Experimentally, TiO2 (phase not stated) has an ionisation energy of 7.3 eV. DFT (r2SCAN) predicts that the (100) surface of ramsdellite TiO2 [Pnma] (18.8 Å film) has an ionization energy of 8.28 eV.
hybrid DFT (HSE06) predicts that a (11-20)-oriented surface of hexagonal YH2Cl [P6/mmm, hexagonal] (11.4-Å-thick slab) has an electron affinity of 3.07 eV.
SG4 predicts that a neutral Al-on-Ti antisite in rhombohedral AlMo4W2Ti [R-3m, rhombohedral] (periodic cell with 32 atoms) has a density of states within about 0.4 eV of the Fermi level of 0.843 states/eV per atom.
DFT (r2SCAN) gives Ti2Ag [P2/m] a density of states within about 0.4 eV of the Fermi level of 0.953 states/eV per atom, a spin polarisation near the Fermi level of 19.59 % and a largest spin moment on one atom of 0.975 μB.
vdW-DF-cx predicts that the (0001) surface of Sn2Se3 [R-3c] (6.5 Å film) (remark: doubtful: it includes the strain energy of another functional's geometry) has a surface energy of 0.25 J/m2.
DFT (PBEsol) gives a neutral Cu interstitial in NaAg2SbBr6 [R3] (30-atom cell, from the pure elements) a formation energy of 1.70 eV.
DFT (r2SCAN) predicts that CrIrAl2 [Fm-3m] has a lattice constant a of 6.036 Å.
DFT (PBEsol) gives a (100)-oriented surface of tetragonal Ag2Cs3Cl3Br2 [I4/mmm, tetragonal] (5.1-Å-thick slab) a surface energy of 0.13 J/m2.
optPBE-vdW predicts that orthorhombic CdTa4C2P [Amm2, orthorhombic] has a density of states within about 0.4 eV of the Fermi level of 0.314 states/eV per atom.
DFT (r2SCAN) gives a (101)-oriented surface of tetragonal PtRh2Sc3 [P4/mmm, tetragonal] (9.1-Å-thick slab) a theoretical band gap of 0.00 eV.
DFT (r2SCAN) gives tetragonal Ag3Au12Mn [P4/mmm, tetragonal] a lattice constant a of 4.123 Å and a lattice constant c of 16.34 Å.
r2SCAN+D3(BJ) gives a sheet of TaSeTe [P3m1] (2 layers) a cleavage energy of 0.48 J/m2.